Computed values

compound; space group; functional; result
Ti2Hf2C3(001) surface; No. 12; r²SCAN; surface formation energy 2.27 J/m²
W3V3Si2; No. 25; r2SCAN+rVV10; net spin moment 0.00 μB/atom